Calculated properties

[r²SCAN] Mo3Sc2Ge4 (001) in Pnma, 2 Sc termination above Mo2Ge: tensile surface stress averaged over directions = 1.8 N/m
[r2SCAN+rVV10] orthorhombic cesium lead bromide (100) in Pnma, Br termination above Cs: outer atoms move out from slab middle (Br) = -0.02 Å
[HSE] cubic indium oxide, F_{O}–V_{In} complex (remark: the host may rearrange around F_O–v_In(+2); shallow levels aren't counted): highest stable charge = 2 e
[r2SCAN with HSE06 band edges] BaSc2Si3O10 in P21/m, Sc on Ba's site: transition level above valence band (+1/0) = 4.60 eV, transition level below conduction band (+1/0) = 2.24 eV, transition level above valence band (0/-2) = 5.81 eV, transition level below conduction band (0/-2) = 1.03 eV, transition level above valence band (-2/-3) = 6.41 eV, transition level below conduction band (-2/-3) = 0.43 eV
[r²SCAN] Li4Si2H in Cmmm, (010) surface, ending in half a plane of Li2H over Li: tensile surface stress averaged over directions = 0.3 N/m
[r2SCAN+U+rVV10] Fe2MnI6Br2 in P-3: layer electron affinity = 5.67 eV, layer net moment = 5 μB per formula unit, layer thickness between outermost nuclei = 9.64 Å, layer strain when freed = 0.0 %, layer spacing in the crystal = 9.73 Å, shortest contact between layers = 3.98 Å
[HSE] zinc sulfide (ZnS), Al diffusing interstitially, zinc-blende, q=+1 (remark: this method missed its lab check): migration barrier (in all three dimensions) = 0.77 eV
[r2SCAN+rVV10] ordered Bi2Se0.5S2.5 (001) in C2/m, a half-occupied layer of S termination above S and Bi: surface energy = 0.29 J/m2
[r2SCAN with HSE06 band edges] Y2(CO3)3 in I213, N on O's site, site 24c at 0.0 0.37 0.27: unpaired electrons (charge +3) = 0.00, unpaired electrons (charge +2) = 1, unpaired electrons (charge +1) = 0.00, unpaired electrons (charge 0) = 1, unpaired electrons (charge -1) = 0.00
[r2SCAN+rVV10] ordered Mg0.5Zn0.5Se (100) in Pmc21, ZnSe termination above MgSe and, on the other side, MgSe termination above ZnSe: mean surface energy = 0.54 J/m², mean tensile surface stress averaged over directions = 0.3 N/m
[r2SCAN+rVV10] BaAu2SbAs in P21/m, (100) surface, ending in Au over BaAuAs: tensile surface stress averaged over directions = 1.2 N/m
[r2SCAN+rVV10] HfPbI6 in C2/m: theoretical band gap = 2.24 eV